Q: What does r2SCAN with HSE06 band edges give for manganese in an interstitial position in hafnium zirconate (HfZrO₄) (P1̄) (atomically ordered alloy) (remark: a lower state may be missing; less sure for a partly filled d or f shell; an unsure finite-size correction; the host's gap may be too narrow)?
A: The (4+/3+) CTL above the VBM is 0.68 eV and the (4+/3+) CTL below the CBM is 4.70 eV.

Task: estimate the DD-RSH-CAM result for iron in an interstitial position in ceria (ceric oxide) (Fm3̄m) (remark: a lower state may be missing; less sure for a partly filled d or f shell; r2SCAN misplaces the host's 4f levels; an unsure finite-size correction; a charge may not be stable; this method missed its lab check).
Answer: (6+/5+) CTL above the VBM 0.50 eV and (6+/5+) CTL below the CBM 4.63 eV

Task: estimate the G0W0@r2SCAN + r2SCAN relaxation energies result for gold in an interstitial position in cubic InAl₃P₄ (P4̄3m) (atomically ordered alloy) (remark: a lower state may be missing; spin-orbit coupling matters here, and is left out; less sure for a partly filled d or f shell; the host's gap may be too narrow; not converged with the cell's size; not checked against measurements).
Answer: (1+/0) CTL above the VBM 1.95 eV and (0/1-) CTL above the VBM 2.25 eV

Q: What does DD-r2SCAN give for a defect pair of a vacancy on the silicon sublattice and hydrogen in an interstitial position in quartz (silicon(IV) oxide) (P3₂21) (net moment 1 μB in the 0 state and 0 μB in the -1 state, metastable atomic configuration in the 0 and -1 states)?
A: The (0/1-) CTL above the VBM is 4.86 eV and the (0/1-) CTL below the CBM is 5.72 eV.

Task: estimate the r2SCAN+rVV10 result for chromium adatom on free-standing single-layer phosphorene (remark: the same atoms are lower as another defect; such values missed their lab check).
Answer: (1+/0) CTL above the VBM 0.44 eV, (1+/0) CTL below the CBM 0.59 eV and absolute (+1/0) transition level (vacuum level = 0) -4.76 eV

Q: What does r²SCAN give for Al on C's site next to interstitial C in C (Fd-3m) (in its lowest form at each charge) (remark: the spin is unsure)?
A: The (0/1-) CTL above the VBM is 1.83 eV, the pressure coefficient of the energy separation from the VBM up to the (0/-1) level is 10 meV/GPa and the pressure coefficient of the energy separation from the (0/-1) level up to the CBM is -5 meV/GPa.

Q: What does HSE06 give for a defect pair of a niobium substitutional on hafnium and fluorine in an interstitial position in m-hafnium(IV) oxide (ground-state configuration in each charge state) (remark: not checked against measurements)?
A: The (0/1-) CTL above the VBM is 3.95 eV, the pressure coefficient of the energy separation from the VBM up to the (0/-1) level is 13 meV/GPa and the pressure coefficient of the energy separation from the (0/-1) level up to the CBM is -13 meV/GPa.

Q: What does r2SCAN with HSE06 band edges give for Bi on Ga's site in luzonite Ga3AlAs4 (P-43m) (an ordered alloy) (remark: spin-orbit coupling matters here, and is left out)?
A: The (1+/0) CTL above the VBM is 0.79 eV and the (1+/0) CTL below the CBM is 0.88 eV.

Q: What does r²SCAN give for an antimony substitutional on hafnium in zircon-type hafnium(IV) silicate (total magnetic moment 1 μB for q = 0 and 0 μB for q = -1) (remark: one charge is never the lowest (negative U); this method missed its lab check)?
A: The (0/1-) CTL above the VBM is 2.46 eV and the (0/1-) CTL below the CBM is 3.54 eV.

Task: estimate the HSE06 result for chromium in an interstitial position in cubic Mg₃CdTe₄ (P4̄3m) (atomically ordered alloy) (remark: a lower state may be missing; spin-orbit coupling matters here, and is left out; less sure for a partly filled d or f shell; the host's gap may be too narrow; this method missed its lab check).
Answer: (2+/1+) CTL above the VBM 0.35 eV and (2+/1+) CTL below the CBM 2.40 eV

Q: What does HSE06 give for Tc on Zr's site in monoclinic ZrO2 (P21/c) (net spin 0 μB at charge +3 and 1 μB at charge +2) (remark: the host itself traps this carrier about as well)?
A: The (3+/2+) CTL above the VBM is 0.66 eV and the (3+/2+) CTL below the CBM is 4.63 eV.

Task: estimate the r2SCAN+rVV10 + spin-orbit coupling result for free-standing 2H-WSe₂ ML with Sn at one W site and an H atom adsorbed beside it (remark: the same atoms are lower as another defect; such values missed their lab check).
Answer: (1+/0) CTL above the VBM -0.08 eV, (1+/0) CTL below the CBM 1.50 eV, absolute (+1/0) transition level (vacuum level = 0) -5.17 eV, (0/1-) CTL above the VBM 0.70 eV, (0/1-) CTL below the CBM 0.71 eV and absolute (0/-1) transition level (vacuum level = 0) -4.39 eV